First-principles data

HSE06 gives Zr2TiAu [P4/mmm] a density of states within about 0.2 eV of the Fermi level of 0.614 states/eV per atom and a mean Fermi velocity of 3.043 10⁵ m/s.
WC predicts that the (0001) surface of FeCu2Al4 intermetallic [R-3m] (19.7 Å thick film) has a density of states within about 0.2 eV of the Fermi level of 0.431 states/eV per atom, a spin polarisation near the Fermi level of 20.48 % and a largest spin moment on one atom of 0.630 μB.
r2SCAN predicts that the (010) surface of Sc3RhGaAl2Sn2 [Amm2] (17.9 Å thick film) has a density of states within about 0.2 eV of the Fermi level of 0.366 states/eV per atom.
r2SCAN gives a (110) slab of MoRu2Al intermetallic (thickness of about 8 Å, with substitution of the outermost Ru by Co) a density of states within about 0.2 eV of the Fermi level of 0.709 states/eV per atom, a spin polarisation near the Fermi level of -28.95 % and a largest spin moment on one atom of 1.513 μB.
MS-B86bl predicts that a (11-20) slab of TiTaZnC (titanium tantalum zinc carbide) (~9 Å thick, indexed on the ordered crystal's axes) has a density of states within about 0.2 eV of the Fermi level of 0.562 states/eV per atom.
r2SCAN gives the (10-10) surface of Zr2Si (zirconium silicide) [P-62m] (12.7 Å thick film) a density of states within about 0.2 eV of the Fermi level of 0.824 states/eV per atom.
r2SCAN predicts that CoPt2Ni intermetallic [R-3m] has a density of states within about 0.2 eV of the Fermi level of 0.806 states/eV per atom, a mean Fermi velocity of 4.269 10⁵ m/s, a spin polarisation near the Fermi level of -57.20 % and a largest spin moment on one atom of 2.071 μB.
r²SCAN+rVV10 gives the (100) surface of CoCu4Al5 intermetallic [C2/m] (10.0 Å thick film) (remark: doubtful) a density of states within about 0.2 eV of the Fermi level of 0.421 states/eV per atom.
vdW-DF2 gives the (11-20) surface of La2PtSe (lanthanum platinum selenide) [P6_3/mmc] (10.3 Å thick film) a density of states within about 0.2 eV of the Fermi level of 0.770 states/eV per atom.
HSE06 predicts that the (001) surface of ZrNi2Ge3 (zirconium nickel germanide) [I4/mmm] (11.9 Å thick film) has a density of states within about 0.2 eV of the Fermi level of 0.445 states/eV per atom.
PBEsol predicts that the (110) surface of MnRuCoGa intermetallic [F-43m] (8.2 Å thick film) has a density of states within about 0.2 eV of the Fermi level of 0.996 states/eV per atom, a spin polarisation near the Fermi level of 39.74 % and a largest spin moment on one atom of 3.013 μB.
PBEsol predicts that the (100) surface of Ba4Sr2Ca3 intermetallic [C2/m] (9.4 Å thick film) (remark: doubtful) has a density of states within about 0.2 eV of the Fermi level of 1.704 states/eV per atom.